Simulation summary

Compound, Symmetry, Method, Result
Fe8AsS7, "P4mm, #99", DFT-r2SCAN, mean atomic volume 19.7 Å³/atom
BaSbSe2S, "P21/c, #14", vdW-DF-cx, heat of formation -1.06 eV/atom
Co7Ge (cobalt germanide), "Im-3m, #229", DFT-r2SCAN, elastic shear modulus 91 GPa
LaSc2N3, C2/m, DFT-r2SCAN, mean atomic volume 13.5 Å³/atom
Cs2NiFeO4 (cesium nickel iron oxide), "P21/c, #14", r2SCAN+U, mean atomic volume 18.1 Å³/atom
Ba5(BO3)3Br, "C2221, #20", DFT-r2SCAN, compression modulus 65 GPa
SbC2N2F5, "Cmcm, #63", r2SCAN+rVV10, compression modulus 13 GPa
LiGd2HI4, "Pmma, #51", DFT-r2SCAN, "max. atomic moment 6.98 μ_B; volume magnetization μ_0M 0.00 T; lowest energy among non-FM spin configurations, referenced to FM -75 meV per magnetic atom"